Crystal	Space group	System	Functional	Remark	Result
a-SiO$_2$ after densification	-	one He atom, at one cell's bottleneck, in a ring of 8 Si and 8 O atoms, centred 1.91 Å from the nearest atom of the undisturbed glass, closest contact He to O 2.16 Å	r2SCAN on r2SCAN+rVV10 geometries	not checked against measurements; the glass is a bond-switching model	energy barrier for permeation from the gas phase to the highest saddle point on the most favourable path through the glass 0.56 eV; diffusion barrier (highest point on the lowest-barrier path through the glass, relative to the lowest-energy site) 0.56 eV
tetragonal PbTiO$_3$(001) thin film (space group P4mm) with platinum (001) top and bottom electrodes shorted together	-	21 cation planes thick, ending in PbO, fcc Pt strained to fit the film, abrupt single-domain model	RPBE on r2SCAN+rVV10 geometries	the same calculation in HSE06 missed its lab check	n-type SBH (polarization away from the interface) 1.09 eV; Schottky barrier for electrons Φ$_{Bn}$ (P toward the contact) 0.76 eV; p-type SBH (polarization away from the interface) 0.68 eV; Schottky barrier for holes Φ$_{Bp}$ (P toward the contact) 1.01 eV
amorphous GaZnO_x (Ga/Zn = 1/1)	-	O atom (neighbours Ga at 1.87 Å (which has 4 O), Zn at 1.99 Å (3 O), Ga at 2.10 Å (5 O), Zn at 2.18 Å (4 O); 3.2 Å from the defect) at an O vacancy (charge +1; the missing O was bonded to 1 Ga and 3 Zn; nearest metals Zn at 1.9 Å, Zn at 2.0 Å, Zn at 2.1 Å, Ga at 2.1 Å and Ga at 3.2 Å)	DFT (r2SCAN)	a learned potential made the glass; this form is never the stable one in HSE06	s-projected atomic spin population (PAW sphere) 0.005 electrons; p-electron spin moment of the atom within its PAW sphere 0.037 electrons
amorphous SiO$_2$ film on a monolayer of MoS$_2$	-	model's 32 S atoms bonded to three Mo in the monolayer MoS2 in a stack	PBEsol on HSE06+D3(BJ) geometries	atoms' shifts narrowly missed their lab check; one small model of the interface	mean initial-state S 2p binding-energy shift (relative to the mean line inside the monolayer MoS2) 0.00 eV; lowest initial-state S 2p binding-energy shift (relative to the mean line inside the monolayer MoS2) -0.05 eV; highest initial-state S 2p binding-energy shift (relative to the mean line inside the monolayer MoS2) 0.12 eV
theta-Al2O3	C2/m	vacancy of Al, charge -1, spin 1, on the Al site with 4 O at a mean 1.77 Å, about C2h symmetry	r2SCAN on HSE06 geometries	-	integrated spin density summed over all Al sites -0.03 electrons; integrated spin density summed over all O sites 2.03 electrons
bare Al(111)	-	reaction MoO2Cl2 → MoOCl2* + O* (dissociative adsorption), 1.10 nm² cell	r2SCAN+rVV10	a structure isn't fully relaxed; other bonds change too; the saddle covers only a later part of the step	zero point energy correction to the activation barrier from the path's start -0.02 eV
(100) face of bcc molybdenum carrying 8.2 C atoms/nm² annealed from a random as-deposited configuration	-	mean of 2 samples, 159 Å² surface cell	DFT (r2SCAN)	the bare face reconstructs in this cell	d(Mo–C), mean over bonds between added atoms and substrate 2.20 Å
GaN (gallium nitride)	P6$_3$mc, no. 186	Mg_i at the core of the mixed threading dislocation with b = 1/3⟨11-23⟩, Burgers vector 1/3⟨11-23⟩, line along [0001], glide plane (1-100), lowest core structure found, one defect per 10.4 Å of line	DFT (r2SCAN)	-	Mg nearest-neighbour distance at the dislocation core (q = 0) 1.98 Å; Löwdin atomic charge of Mg at the dislocation core (defect charge state 0) 1.65 e; distance of the lowest-energy site from the dislocation core centre, charge state 0 3.9 Å; percentage excess in Voronoi volume, in the pristine core, at its preferred site in charge state 0 7.0 %
isolated neutral Na–Kr atom pair	-	lowest electronic state found, relative to the separate atoms	scalar-relativistic MP2	not checked against measurements	energy relative to the separated atoms at R = 1.8 Å 4.914 eV; energy relative to the separated atoms at R = 2 Å 2.414 eV; energy relative to the separated atoms at R = 2.2 Å 1.217 eV; energy relative to the separated atoms at R = 2.4 Å 0.645 eV; energy relative to the separated atoms at R = 2.6 Å 0.367 eV; energy relative to the separated atoms at R = 2.8 Å 0.226 eV
gas-phase reaction SiH(OMe)3 → SiH(OMe)2 + OMe	-	-	a collision-limit estimate on PBE0-D3(BJ)	not checked against measurements	upper bound on log10(k∞/s⁻¹) at 200 °C -33.2; upper bound on log10(k∞/s⁻¹) at 300 °C -24.0; upper bound on log10(k∞/s⁻¹) at 400 °C -17.6
Si(111) covered by 1 ML H (one per top Si atom)	-	etch step (*Si)GeBr3 → *SiBr + GeBr2(g) (GeBr2 leaving), 1.15 nm² cell	HSE06-D3(BJ)//r2SCAN+rVV10 with a ωB97M-V cluster correction	not checked against measurements	ΔE$_{rxn}$ before desorption of the products 0.30 eV
AlH$_2$(N(CH$_3$)$_3$)/IrAl(110) (Al/Ir termination)	-	-	optB88-vdW//rev-vdW-DF2	the same calculation in rev-vdW-DF2 missed its lab check; a bond is so stretched that an adsorbate may be little more than its pieces; some starts fell apart, so it may be short-lived	formation energy w.r.t. Al(s) + CH$_4$(g) + NH$_3$(g) + H$_2$(g) -0.67 eV
H-terminated Si(001)-(2×1) under +1.5% in-plane strain	-	reaction Sn (second layer) + Si (top layer) → Sn (top layer) + Si (second layer) (direct exchange between the top two layers; the two bonded atoms swap places directly, with no adatom or vacancy to help), 2.44 nm² cell	RPBE//r2SCAN+rVV10	not checked against measurements	E$_a$ 2.47 eV; reverse barrier 2.42 eV
polar orthorhombic ZrO$_2$ (space group 29) with cation-site Al at 6.25% and compensating O vacancies on 1.56% of the O sublattice	-	(001) film at +2% biaxial strain, one quasi-random Zr30Al2O63 cell, lowest unconstrained path found for polarization reversal in 32 formula units	DFT-PBEsol	not checked against measurements; the polar phase is strongly distorted	polarization reversal barrier 48.2 meV per formula unit
reaction Ru(Me-amd)2(CO)2* → Ru(Me-amd)(CO)2* + Me-amd* on Ru(10-15)	-	Me-amd: N,N'-dimethylacetamidinate	r2SCAN+rVV10//rev-vdW-DF2	the same calculation in rev-vdW-DF2 missed its lab check	activation barrier relative to the adsorbed reactant 0.12 eV; transition-state energy referenced to the vapor-phase reactant -6.32 eV
amorphous In-Ga-Zn oxide (In:Ga:Zn = 3:1:2)	-	O atom (bonded to 1 In and 3 Zn; 2.69 Å from the defect) at interstitial H (charge -1; as H on metal; nearest metals In at 1.7 Å, Zn at 2.4 Å, Zn at 2.4 Å, Zn at 2.5 Å and In at 2.8 Å)	HSE06 on r2SCAN geometries	such values missed their lab check; a learned potential made the glass; usually not the lowest form at this charge	¹⁷O quadrupole coupling C_Q (eQV_zz/h) 4.15 MHz